Simulation summary

| compound | space group | system | functional | remark | result | measured |
|---|---|---|---|---|---|---|
| indium phosphide (InP) | - | +2.4% shear, axes [110] and [001] | DFT (PBEsol) | - | calculated direct band gap 0.472 eV | unstrained InP (sphalerite, F-43m): band gap 1.35 eV (at Γ) |
| Bi2CdCs2Sr | P-4m2 | - | PBEsol+D3 | - | ΔH_f -0.57 eV per atom | - |
| SrCaNi2Zn | Imm2 | on the lattice of SrCaPd2Zn | DFT-LDA | - | density of states N(E) averaged over approximately E_F ± 0.2 eV 0.567 states/eV per atom | - |
| AgAuCs2K2Sb2 | P-1 | - | DFT (PBEsol) | - | harmonic average of the effective mass of holes over crystal directions 1.569 mₑ; G_Hill 8.45 GPa; Young's modulus (Voigt–Reuss–Hill average) 21.92 GPa; largest normal-mode wavenumber at the simulation cell's Brillouin-zone center 191.5 1/cm; energy of mixing ΔE_mix (reference states: CsKAgSb and CsKAuSb, both in space group P21/m) -0.603 meV per atom; polycrystalline Poisson's ratio ν (Hill average) 0.298 | - |
| CdInPS | R3m | under uniaxial strain of +2.4% in the [0001] direction, other dimensions fixed | DFT (r2SCAN) | - | average distance from each atom to its closest neighbor 2.559 Å; shortest P–X distance (X in the first shell) 2.546 Å; distance from phosphorus to the furthest atom in its first coordination sphere 2.574 Å | - |
| CRuTiV | P-3m1 | - | DFT (PBEsol) | - | C33 453.5 GPa; C44 31.10 GPa; polycrystalline Poisson's ratio ν (Hill average) 0.363; polycrystalline P-wave velocity 6.779 km/s; aggregate shear-wave velocity V_S 3.145 km/s; Θ_D (elastic) 464.7 K | - |
| InGa2Al3P6 | P3m1 | - | optB88-vdW | - | calculated direct band gap 0.996 eV | - |
| Al2NiPt | Fm-3m | - | hybrid DFT (HSE06) | - | density of states N(E) averaged over approximately E_F ± 0.2 eV 0.292 states/eV per atom; average Fermi velocity 10.50 10⁵ m/s; G_Hill 50.52 GPa; Young's modulus (Voigt–Reuss–Hill average) 139.0 GPa; C11 210.0 GPa; C12 175.5 GPa | - |
| K2PdSe2 | Immm | - | hybrid DFT (HSE06) | - | calculated energy band gap 1.65 eV | - |
| CCa2CdIr | P4/mmm | - | DFT (r2SCAN) | - | density 6.433 g/cm3; average distance from each atom to its closest neighbor 2.446 Å; a 5.155 Å; lattice constant c 3.855 Å; average distance from the Cd site to its 22 nearest neighbors 3.683 Å | - |
| F5NaORb2Zr | I4mm | - | DFT (PBEsol) | without LO-TO splitting | maximum zone-center phonon frequency (no LO-TO splitting) 768 1/cm | - |
| silver aluminate (AgAlO2) | Pna2_1 | +3.6% shear, axes [001] and [010] | SOGGA | doubtful | direction-averaged optical dielectric constant 4.509; n_avg (long-wavelength limit, mean over directions) 2.123 | - |
| Rb4SnP2 | R-3m | - | HSEsol | without LO-TO splitting | maximum zone-center phonon frequency (no LO-TO splitting) 338 1/cm | - |
| CuMoO4-III | P-1 | -1.5% biaxial strain in the (010) plane | DFT (PBEsol) | not the ground state | electron spin polarization in an energy window around E_F -15.81 %; maximum local spin moment 0.516 μB; energy relative to the unstrained structure 3.100 meV per atom; ⟨σ_∥⟩ (tension positive) -2.923 GPa | - |
| AgAuBaSr | F-43m | - | DFT (r2SCAN) | - | room-temperature resistivity 26.3 micro-ohm cm | - |
| D022 Ni3Ta | - | (001) in-plane biaxial strain of -2.4% | BEEF-vdW | without LO-TO splitting | maximum zone-center phonon frequency (no LO-TO splitting) 265 1/cm | - |